## tetragonal AlPt₂LaSi (No. 129), neutral Al on the Pt site (5-fold site), 40-site supercell, all Δμ = 0 relative to the elemental phases
WC results
remark: doubtful: it includes the strain energy of another functional's geometry
ΔE_f: 1.71 eV

## CdSn7O8 (Amm2), neutral Sn vacancy (site 5 of 5), 32-atom cell, from the pure elements
MACE-MPA-0+D3(BJ) (machine-learned potential) results
ΔE_f: 3.38 eV

## ordered SnS₁.₅Te₀.₅, neutral vacancy on the Te sublattice in a sheet, 36-site supercell, all Δμ = 0 relative to the elemental phases
TM results
remark: doubtful: it includes the strain energy of another functional's geometry
ΔE_f: 1.53 eV

## Ba2Se3 (Cmc21), neutral Se vacancy (site 3 of 3), 30-atom cell, Se-rich
HSE06 results
ΔE_f: 0.36 eV

## tetragonal ordered Sn₀.₂₅Si₀.₂₅Ge₀.₅ (No. 115), neutral Sn on the Si site, 32-site supercell, all Δμ = 0 relative to the elemental phases
SCAN+rVV10 results
remark: doubtful: it includes the strain energy of another functional's geometry
ΔE_f: -0.07 eV

## monoclinic Ga₈PAs₄Sb₃ (No. 8), neutral vacancy on the Ga sublattice (site 5 of 8), 32-site supercell, all Δμ = 0 relative to the elemental phases
HSE06 results
remark: doubtful: it includes the strain energy of another functional's geometry
ΔE_f: 3.20 eV

## hexagonal SnAl₅Sr₅ (No. 187), neutral vacancy on the Al sublattice (6-fold site), 44-site supercell, all Δμ = 0 relative to the elemental phases
LDA results
remark: doubtful: it includes the strain energy of another functional's geometry
ΔE_f: 1.68 eV

## monoclinic Zn₂SnCd₂Te₅ (No. 8), neutral Zn on the Cd site, 30-site supercell, all Δμ = 0 relative to the elemental phases
PBEsol results
ΔE_f: 0.02 eV

## Ba2Ag2Se3 (P-1), neutral Ag vacancy (site 2 of 2), 28-atom cell, from the pure elements
optB88-vdW results
remark: doubtful: it includes the strain energy of another functional's geometry
ΔE_f: 0.83 eV

## Rh3Al (P4/mbm), neutral Rh-on-Al antisite, 32-atom cell, Al-rich
PBEsol results
ΔE_f: 3.17 eV

## orthorhombic Cd₆Se₅Te (No. 25), neutral native Te interstitial, 24-site supercell, all Δμ = 0 relative to the elemental phases
PBEsol results
ΔE_f: 1.90 eV

## orthorhombic MnCrSb₂O₈ (No. 65), neutral He at an interstitial site, 24-site supercell, all Δμ = 0 relative to the elemental phases
PBEsol results
remark: not the ground state
ΔE_f: 1.70 eV

## monoclinic Ni₅Co₃ (No. 10), neutral C at an interstitial site, 32-atom supercell, Ni-rich conditions
PET-OMat-S (machine-learned potential) results
ΔE_f: 0.75 eV

## cubic AuMoTi₂ (No. 225), neutral Au on the Ti site, 32-site supercell, all Δμ = 0 relative to the elemental phases
MACE-MPA-0 (machine-learned potential) results
ΔE_f: 1.10 eV

## Hf3Rh2NiInAl2 (Cm), neutral Hf-on-Al antisite, 27-atom cell, from the pure elements
PET-MAD-S 1.6 (machine-learned potential) results
ΔE_f: 1.23 eV

## Sc2Rh6B (Fm-3m), neutral Rh-on-Sc antisite, 36-atom cell, from the pure elements
SCAN+rVV10 results
remark: doubtful: it includes the strain energy of another functional's geometry
ΔE_f: 4.00 eV

## monoclinic ZnNi₄O₅ (No. 12), neutral Zn on the Ni site (site 1 of 2), 30-site supercell, all Δμ = 0 relative to the elemental phases
r²SCAN+rVV10 results
remark: not the ground state; doubtful: it includes the strain energy of another functional's geometry
ΔE_f: -0.96 eV

## cubic Pd₂ScY (No. 225), neutral vacancy on the Sc sublattice, 32-site supercell, all Δμ = 0 relative to the elemental phases
HSE06 results
remark: doubtful: it includes the strain energy of another functional's geometry
ΔE_f: 1.64 eV

## tetragonal Al₄Cu₃Mn (No. 123), neutral vacancy on the Mn sublattice, 32-site supercell, all Δμ = 0 relative to the elemental phases
PBEsol results
ΔE_f: 0.66 eV

## cubic lutetium fluoride (No. 221), neutral native Lu interstitial, 32-atom supercell, Lu-rich conditions
PET-OMat-S (machine-learned potential) results
ΔE_f: 4.03 eV

## trigonal magnesium germanide (No. 157), neutral H at an interstitial site, 27-atom supercell, Ge-rich conditions
WC results
remark: doubtful: it includes the strain energy of another functional's geometry
ΔE_f: 0.29 eV

## tetragonal sodium zinc antimonide (No. 129), neutral vacancy on the Na sublattice, 24-atom supercell at -1.5% equibiaxial strain parallel to (001), pure elements as reservoirs
TPSS results
remark: doubtful: it includes the strain energy of another functional's geometry
ΔE_f: 0.98 eV

## rhombohedral InYNa₂I₆ (No. 146), neutral In on the Na site (site 1 of 2), 30-site supercell, all Δμ = 0 relative to the elemental phases
PBEsol results
ΔE_f: 1.81 eV

## Ca5Si2Bi (Fmmm), neutral Bi-on-Ca antisite (9-fold site), 32-atom cell, from the pure elements
r2SCAN results
ΔE_f: 1.15 eV